Calculated properties

compound & symmetry & system & experimental value & theory & remark & result \\
\hline
Al1 Pt2 Sc3 & Immm & - & - & r2SCAN meta-GGA & - & V/N 18.9 Å^3/atom \\
Pd3Zn & I4/mmm & - & - & HSE06 hybrid DFT & - & density of states within about 0.2 eV of the Fermi energy 0.356 states/eV per atom; mean magnitude of the group velocity on the Fermi surface 4.000 10⁵ m/s \\
Cs1 I4 Li2 Rb1 & Imm2 & +2% biaxial strain parallel to (100), zero out-of-plane strain & - & DFT (PBEsol) & without LO-TO splitting & top zone-centre optical mode 316 cm-1 \\
Bi1 Br2 Sb1 Te2 & Pm & - & - & DD-RSH-CAM & - & calculated energy band gap 1.53 eV \\
Ag4 Ca1 S4 Sr1 & C2/m & - & - & r2SCAN meta-GGA & - & m$_h$* (harmonic average over directions) 0.495 m_0 \\
Mg3 N2 & R$\bar{3}$c & - & Mg3 N2 (anti-bixbyite, Ia-3): band gap = 2.8 eV & r2SCAN meta-GGA & - & calculated smallest valence-to-conduction band gap at the same k-point 1.821 eV \\
Au1 Ba1 Sr3 Zn1 & Pmm2 & - & - & HSE06 hybrid DFT & doubtful: it relaxed to a cell whose proportions differ from the given one's by over 8% & V/N 41.5 Å^3/atom \\
In1 Y2 Zn1 & Amm2 & - & - & DFT (PBEsol) & - & density of states within about 0.2 eV of the Fermi energy 1.029 states/eV per atom; mean magnitude of the group velocity on the Fermi surface 2.607 10⁵ m/s; G$_{VRH}$ 34.88 GPa; Young's modulus (Voigt–Reuss–Hill average) 88.22 GPa; direction-averaged Drude plasma frequency 3.053 eV; ρ$_{0λ}$ averaged over transport directions 19.35 10⁻¹⁶ Ω m² \\
Ca1 Ga1 H5 & P2$_1$ & +1% biaxial strain parallel to (001) & - & r2SCAN+D3(BJ) & - & E$_{strain}$ 0.540 meV atom⁻¹; avg. in-plane stress (+ = tension) 0.834 GPa \\
Bi1 Se2 Ti1 & P$\bar{6}$m2 & - & - & DFT-LDA & - & total magnetic moment per atom 0.00 Bohr magnetons per atom \\
Ba1 Se1 & P6$_3$/mmc & - & Ba1 Se1 (Fm-3m): formation enthalpy = -89 kcal/mol (298.15 K) & HSE06 hybrid DFT & doubtful: it includes the strain energy of another functional's geometry & E$_f$ -2.23 eV per atom \\
BaHfS3 & C2/m & - & - & PET-OMAD-S (machine-learned potential) & - & V/N 24.6 Å^3/atom \\
Ru2 Sn1 Zr1 & Fm$\bar{3}$m & +1% biaxial strain parallel to (001) & - & HSE06 hybrid DFT & doubtful & calculated smallest valence-to-conduction band gap at the same k-point 0.412 eV \\
Al1 Cu1 S1 Te1 & Cc & +3% biaxial strain parallel to (001), zero out-of-plane strain & - & TASK & - & calculated smallest valence-to-conduction band gap at the same k-point 2.283 eV \\
Mg2La2Ag2Si3Ge & C2 & - & - & PET-MAD-S 1.6 (machine-learned potential) & without LO-TO splitting & top zone-centre optical mode 384 cm-1 \\
ordered Ga$_2$Se$_{2.5}$S$_{0.5}$ & Cm & - & - & HSE06+D3(BJ) & - & V/N 21.8 Å^3/atom \\
Ag2 Au1 Sn1 & I$\bar{4}$m2 & - & - & DFT (PBEsol) & - & elastic constant C$_{13}$ 105.4 GPa; elastic constant C$_{33}$ 130.4 GPa; elastic constant C$_{44}$ 34.95 GPa; direction-averaged Drude plasma frequency 6.217 eV; basal-plane Drude plasma energy ħω_p 6.593 eV; ω$_p$ ∥ c 5.389 eV \\
O8 Sr6 Zr1 & Fm$\bar{3}$m & - & - & vdW-DF3-opt2 & doubtful & m$_h$* (harmonic average over directions) 1.338 m_0 \\
Au1 Cu1 Li1 P1 Se4 & I$\bar{4}$ & - & - & PET-MAD-S 1.6 (machine-learned potential) & - & V/N 22.2 Å^3/atom \\
ordered In$_{0.8}$Al$_{0.2}$As & R3m & - & - & HISS & - & calculated energy band gap 1.17 eV \\
HgBe7S5Se3 & P3m1 & - & - & DFT (PBEsol) & - & bulk modulus B 83 GPa \\
Rh3Zn2Sb & P-3m1 & - & - & OFR2 & - & density of states within about 0.2 eV of the Fermi energy 0.549 states/eV per atom \\
Hg2 Se4 Te1 Zn3 & R3m & - & - & SevenNet-l3i5+D3(BJ) (machine-learned potential) & - & V/N 26.5 Å^3/atom \\
Mo4Se5STe2 & P1 & - & - & DFT-LDA & - & CBM effective mass 0.62 m_0 \\